Simulation summary

compound, symmetry, system, expt., theory, remark, vacuum work function [eV]
HfWN2, P-6m2, "(11-20) surface, 4.4 Å film", -, DFT (PBEsol), -, 3.7
MnP-type palladium monogermanide, "Pnma, orthorhombic", "(010) surface plane, film thickness 7.0 Å", -, optB86b-vdW, -, 4.6
rock-salt InN, Fm-3m, "(001) surface, 14.0 Å film", -, optB88-vdW, doubtful, 4.4
β-tin elemental silicon, -, "(001) surface plane, film thickness 4.0 Å", "Si (Fd-3m): work function 4.8 eV (single crystal, (001) face, clean 2x1 reconstructed surface, doping below 1e18 cm-3, photoemission yield spectroscopy)", r2SCAN meta-GGA, -, 4.1
manganese monoantimonide, -, "(112̄0)-cut slab, ~8 Å thick, outermost Mn replaced by Pt", -, r2SCAN meta-GGA, doubtful, 5.0
fluorite-type CoSi2, Fm-3m, "(311) surface, 4.8 Å film", CoSi2 (Fm-3m): work function 4.4 eV, DFT (PBEsol), -, 4.8
AuCu2, P-3m1, "(11-20) surface, 4.2 Å film", -, DFT (PBE), -, 4.7
Ti₂HfCN₂, "Imm2, orthorhombic", "(010) surface plane, film thickness 4.3 Å", -, r2SCAN meta-GGA, -, 2.6